{"compound": "N-doped (10-12)[1-210] symmetric tilt grain boundary in hcp Ru", "system": "solute in interstitial positions, 5.84 per nm² of boundary area", "method": "DFT-r2SCAN", "nearest-neighbor N-Ru distance (shortest) [Å]": 1.98, "nitrogen solute charge by Bader partitioning [e]": -0.99, "extra boundary-normal displacement of the grains compared with the clean boundary (positive = expansion) [Å]": 0.35}